DFT results

RPBE on rescaled r2SCAN geometries gives one F atom captured by the C monovacancy in trigonal Ta2C (No. 164) (F coordination: 6 Ta, incl. E_f(V_C) vs. elemental C, F source: F2 gas) (remark: not checked against measurements) a heat of solution without zero-point correction of 1.89 eV and an energy of dissolution (r2SCAN ZPVE included) of 1.90 eV.
RPBE on r2SCAN geometries gives iridium replacing silicon (Ir_Si) in orthorhombic TiSi2 (No. 70) (remark: not checked against measurements) an Ir impurity formation energy, referenced to bulk Ir and bulk Si of 0.84 eV.
optB86b-vdW on r2SCAN geometries predicts that zirconium replacing aluminum (Zr_Al) in trigonal Ni2Al3 (No. 164) (energetically preferred site among the inequivalent ones) (remark: not checked against measurements) has a Zr impurity formation energy, referenced to bulk Zr and bulk Al of 1.13 eV.
PBEsol on r2SCAN geometries gives an added Co atom in a-LaAlO3 (q = +2, midgap Fermi level, mean over the most stable site in each supercell) (remark: not checked against measurements; a learned potential made the glass) a dissolution energy relative to bulk Co of 1.88 eV and an E_sol vs. isolated Co atom of -3.94 eV.
r²SCAN predicts that an extra Sn atom in amorphous ZrO2 (charge +1, Fermi level at mid-gap, mean over cells' lowest sites) (remark: not checked against measurements; a learned potential made the glass; charge or spin leaves the guest in some cells) has a dissolution energy relative to bulk Sn of 1.41 eV and an E_sol vs. isolated Sn atom of -1.72 eV.
RPBE on r2SCAN geometries predicts that vanadium replacing molybdenum in orthorhombic MoN (No. 62) (chemical potentials bounded by the elemental phases or spontaneous vacancy formation, competing compounds not considered) (remark: not checked against measurements; the perfect host can distort, which makes this less sure) has a dissolution energy of V from bulk V (Mo-rich) of -1.25 eV and a dissolution energy of V from bulk V (N-rich) of -1.69 eV.
PBEsol on r2SCAN geometries gives Ga on W's site in WN (Pm-3m) (rich limits set by the pure elements or spontaneous vacancies, ignoring other compounds) (remark: not checked against measurements) a dissolution energy of Ga from bulk Ga (W-rich) of 2.73 eV and a dissolution energy of Ga from bulk Ga (N-rich) of 1.63 eV.
optB86b-vdW on r2SCAN geometries gives iridium replacing nitrogen (Ir_N) in tetragonal TiAlN2 (No. 141) (chemically ordered alloy) (remark: not checked against measurements) an E_sol(Ir) vs. bulk Ir and N2 of 8.72 eV.